DFT results

According to transition-state theory on ωB97M-V//r2SCAN+rVV10, the reaction O-[C3H9Si]* + WF6 → O-WF5* + [C3H9Si]F at a full inhibitor layer of (dimethylamino)trimethylsilane (bound by SiMe3(NMe2) + H* → SiC3H9* + C2H7N; 2.8 per nm²), less one molecule per cell, on OH-terminated amorphous SiO<sub>2</sub> (4.1 OH nm⁻²) (cell footprint 1.45 nm², gas pressure set to 10 Pa) (remark: not checked against measurements; one patch of a glass that a learned potential made; the slab has a lower form; with estimated vibrations) has a log10 k<sub>fwd</sub> (k<sub>fwd</sub> in s⁻¹, adsorbed reactant) at 400 °C of -0.9.
At the RPBE//r2SCAN+rVV10 level, the etch step (*Si)2GeF2 + HF(g) → (*Si)GeF3 + *SiH (HF breaking the Ge-Si back bond; once the site has reacted with 1 F2) on Si<sub>0.5</sub>Ge<sub>0.5</sub>(100)-(2×1), with one F on each dimer atom (initial Ge site coordination: 2 F at 1.72/1.77 Å + 2 Si at 2.39/2.40 Å, A<sub>cell</sub> = 1.22 nm²) (remark: not checked against measurements; one random arrangement of the alloy) shows an initial-state adsorption energy E<sub>ads</sub> (negative values indicate binding) of -0.03 eV and a ΔE<sub>rxn</sub> (separated reactants → product) of 0.15 eV.
At the r2SCAN with spin–orbit coupling level, Ir3Ge7-type Mo<sub>3</sub>Sb<sub>7</sub> (DFT-r2SCAN optimised crystal structure) shows a Fermi velocity averaged over the Fermi surface of 2.10 ×10⁵ m/s.
At the DFT-r2SCAN level, the Ca<sub>i</sub> defect in diamond cubic Si (space group Fd-3m) (N↑ − N↓ equivalent to 1 μB at q = +1 and 2 μB at q = 0) (remark: the spin is unsure; such energies were too low in their lab check) shows a vertical emission energy for recombination of a valence band hole with the defect in charge state 0 of 0.74 eV and a vertical optical ionization energy, hole to the valence band, initial charge state +1 of 0.76 eV.
At the DFT-r2SCAN level, interstitial H near the interface of SiO2 on Si0.75Ge0.25(110) strained to Si (0.1 Å into the Si0.75Ge0.25 from interface 2, bonded to 2 Si at charge +1, bonded to 1 Si at charge -1, Fermi level at the VBM of Si0.75Ge0.25, against H2 molecules) (remark: one site in one model; its depth differs with its charge; not checked against measurements) shows an E^f (q = +1) of 0.98 eV.
At the HISS level, the N<sub>i</sub> defect in monoclinic HfO<sub>2</sub> (N↑ − N↓ equivalent to 1 μB at q = 0 and 0 μB at q = -1) (remark: the host also self-traps holes; such barriers missed their lab check, and real ones can be far lower) shows a height of the crossing point above the initial-state minimum in the configuration coordinate diagram, hole capture at q = -1 of 0.57 eV and a Marcus barrier for valence-band hole capture by the -1 charge state of 0.28 eV.
At the r2SCAN+rVV10//rev-vdW-DF2 level, the reaction Ru(Me-amd)2(CO)2* → Ru(Me-amd)2(CO)* + CO* on Ru(10-15) (Me-amd: N,N'-dimethylacetamidinate) (remark: this method puts whole depositions too far uphill) shows a surface reaction energy ΔE, each adsorbate in its own cell of -1.11 eV.
At the RPBE//r2SCAN+rVV10 level, the reaction MoO2Br2 → MoOBr2* + O* on clean C54-TiSi<sub>2</sub>(001) (supercell area of 1.57 nm²) (remark: r2SCAN+rVV10 missed its lab check on barriers; a higher saddle may lie on the way; includes a rearrangement of the surface; other bonds change too; the slab has a lower form) shows an activation barrier from the adsorbed state of 0.34 eV.
At the DFT-r2SCAN level, GaAs (F-43m) at a substitutional Be doping level of 8.1×10²⁰ cm⁻³ (Ga-site dopant fraction x = 3.7%) (periodically repeated neutral dopants, lattice constants fixed at the undoped r2SCAN values, no SOC) (remark: not checked against measurements) shows an E<sub>V</sub> − E<sub>F</sub> of 0.246 eV and a CBM position above E<sub>F</sub> of 1.199 eV.
At the rev-vdW-DF2 level, the reaction Rh(acac)(CO)2* → Rh(CH3C(O)CHC(CH2)O)(CO)2* + H* on Rh(211) (acac: acetylacetonate) (remark: this method missed its lab check) shows a forward activation barrier from the adsorbed reactant of 0.53 eV and an energy of the activated complex relative to the reactant in the gas phase of -3.59 eV.
At the BEEF-vdW on rescaled rev-vdW-DF2 geometries level, the Si-terminated PtSi(011) surface with one Si atom at 1.9 Å depth replaced by Ti (indices refer to a cell with b < a < c) (remark: the same calculation in rev-vdW-DF2 missed its lab check on pure metals) shows a ΔE<sub>sub</sub> (Ti from Ti(s), Si to Si(s)) of 0.40 eV and a segregation energy relative to the equivalent site 5.1 Å below the surface (negative if this site is favored) of 0.09 eV.
At the ωB97M-V//ωB97X-D3(BJ) level, the gas-phase protolysis Pt(MeCp)(CH3)3 + HCl → Pt(MeCp)(CH3)2Cl + CH4 (remark: this method missed its lab check on activation energies) shows an enthalpy of the singlet transition state for step 2 of 2 relative to the separated reactants at 298 K of 104.5 kJ/mol.
According to scalar-relativistic r2SCAN, an isolated neutral Y–Hf atom pair (lowest-energy electronic state found) has a highest occupied one-electron energy level at an internuclear separation of 0.35 Å of -3.48 eV, a highest occupied one-electron energy level at an internuclear separation of 0.4 Å of -4.05 eV, a highest occupied one-electron energy level at an internuclear separation of 0.45 Å of -4.76 eV, a highest occupied one-electron energy level at an internuclear separation of 0.5 Å of -5.12 eV, a highest occupied one-electron energy level at an internuclear separation of 0.6 Å of -5.28 eV and a highest occupied one-electron energy level at an internuclear separation of 0.7 Å of -4.95 eV.
At the transition-state theory on rev-vdW-DF2//r2SCAN+rVV10 level, MoO2Cl2 adsorbed on a full inhibitor layer of ethanol (bound by EtOH → C2H5O* + ½ H2; 6.7 per nm²) on bare TiN(100) slab (cell footprint 1.78 nm², gas pressure set to 10 Pa) (remark: not checked against measurements; its electronic state is in doubt; the adsorbed precursor is ionized, so this holds only at about one per cell; with estimated vibrations) shows a log10 of the equilibrium site occupancy (fraction of sites) by the intact molecule at 400 °C, neglecting reactions of -9.2.
According to PBEsol on HSE06 geometries, the As<sub>N</sub> defect in wurtzite AlN (charge +2, spin 1, about Cs symmetry, nucleus: As with 4 Al at 2.31 to 2.49 Å, part of the defect and with the most spin) has a C<sub>Q</sub>(⁷⁵As) of -254 MHz and a net spin within the atom's Voronoi cell of 0.841 electrons.
According to r2SCAN on r2SCAN+rVV10 geometries, a surface Ga atom (bonded to 4 O; 3.4 Å below the surface's top heavy atom; one of 4 alike) of hydroxylated (010) surface of β-Ga<sub>2</sub>O<sub>3</sub> with OH densities of 5.8 nm⁻² (terminal) and 5.8 nm⁻² (bridging) has a ground-state partial charge on Ga from Bader analysis of 1.91 e and a Ga Bader charge (core-hole state, incl. hole charge) of 2.32 e.
According to r2SCAN+rVV10 with spin–orbit coupling, Sc adatom on free-standing monolayer 2H-WSe<sub>2</sub> (remark: the same atoms are lower as another defect; such values missed their lab check) has a (+1/0) level relative to the valence band maximum of 0.75 eV, a (+1/0) level's depth below the conduction band minimum of 0.66 eV, a defect level ε(+1/0) with respect to the vacuum level of -4.34 eV, a (0/−1) level relative to the valence band maximum of 1.89 eV, a (0/−1) level's depth below the conduction band minimum of -0.47 eV and a defect level ε(0/-1) with respect to the vacuum level of -3.20 eV.
According to DFT-PBEsol, Pbcn-phase HfO<sub>2</sub> with Gd and Nb substituting 3.12% and 3.12% of the cations, respectively (zero pressure, one Hf<sub>30</sub>GdNbO<sub>64</sub> SQS) (remark: not checked against measurements) has a shortest cell edge in the pseudocubic setting of 4.918 Å, a second-longest pseudocubic lattice parameter of 5.204 Å and a longest cell edge in the pseudocubic setting of 5.717 Å.
According to transition-state theory on r2SCAN+rVV10, bis(tert-butylimido)bis(dimethylamido)molybdenum adsorbed on Cu2O(100) with 5.6 bridging OH per nm² (a model of copper's native oxide) (1.43 nm² cell) (remark: not checked against measurements) has an Arrhenius activation energy for molecular desorption (250 °C) of 1.25 eV, a log10 of the pre-exponential for desorption of the adsorbed molecule without reaction, in s⁻¹, at 250 °C of 20.9, a log10 of the molecular desorption rate constant in s⁻¹ at 150 °C of 5.9, a log10 of the molecular desorption rate constant in s⁻¹ at 250 °C of 8.8, a log10 of the molecular desorption rate constant in s⁻¹ at 350 °C of 10.7 and a log10 of the molecular desorption rate constant in s⁻¹ at 450 °C of 12.1.
According to HSE06 on r2SCAN+rVV10 geometries, polar o-HfO<sub>2</sub> with 3.12% of the cations replaced by Ba and 1.56% of the O sites left vacant as compensation (coherent with the (001) plane of the polar phase at -2% biaxial strain, in its own most stable orientation, one SQS supercell (Hf<sub>31</sub>BaO<sub>63</sub>)) (remark: not checked against measurements) has a calculated bandgap energy (counting any defect levels) of 5.64 eV.
According to r2SCAN on r2SCAN+rVV10 geometries, a C atom (in C2H5; bonded to 2 H and C, and to Si of the surface; one of 2 alike) of reacted AlEt3 (split into C2H5Al (on Co and Si) and 2 × C2H5 (on Si)) on clean CoSi<sub>2</sub>(111) surface with Si–Co–Si trilayer termination (adsorbed at a surface density of 0.91 × 10¹⁴ per cm²) (remark: other products may be lower) has a ground-state partial charge on C from Bader analysis of -0.66 e, a C Bader charge (core-hole state, incl. hole charge) of -1.34 e and a Bader electron gain ΔN of the adsorbate in response to core ionization (overestimates the transferred charge) of 0.49.
According to r2SCAN+rVV10//rev-vdW-DF2, bond cleavage in Mo(NH<sub>2</sub>)I<sub>4</sub>* yielding Mo(NH)I<sub>4</sub>* and H* on the Mo/N-terminated (001) facet of β-phase Mo<sub>2</sub>N (remark: this method puts whole depositions too far uphill; a pose with a barely broken bond is lower; close to its periodic image, so may depend on the cell's size) has a surface reaction energy ΔE, each adsorbate in its own cell of 0.27 eV.
According to r2SCAN-D4//ωB97X-D3(BJ), the gas-phase dissociative electron attachment e⁻ + Ge(OH)(acac) → Ge(acac) + OH⁻ (acac: acetylacetonato) (remark: not checked against measurements) has a thermodynamic energy threshold E<sub>thr</sub> at 0 K of 2.69 eV.
According to BEEF-vdW + harmonic transition-state theory on rescaled rev-vdW-DF2 geometries and vibrations, outward diffusion of O at the Al/Sc-terminated Al3Sc(111) surface (the most weakly bound atom of an adsorbed layer of 4.6 O atoms/nm² (4 per cell), with the others left on the surface, from its most stable site 2.15 to 4.3 Å deep to that up to 2.15 Å deep) (remark: not checked against measurements; a lower route may have been missed) has a log10 k (k in s⁻¹) at 200 °C of 9.7, a log10 k (k in s⁻¹) at 300 °C of 10.3 and a log10 k (k in s⁻¹) at 400 °C of 10.7.